Calculations on orthorhombic Hf2Re in Cmcm with r2SCAN yield a shear modulus of 78 GPa and a Young's modulus of 200 GPa.
Calculations on cubic Ca3TeO6 in Ia-3 with r2SCAN yield a shear modulus of 59 GPa and a Young's modulus of 151 GPa.
Calculations on Ga3AsO6 in R3m with r2SCAN+rVV10 yield a shear modulus of 34 GPa and a Young's modulus of 93 GPa.
Calculations on hexagonal Ni3InN in P63/mmc with r2SCAN yield a shear modulus of 61 GPa and a Young's modulus of 161 GPa.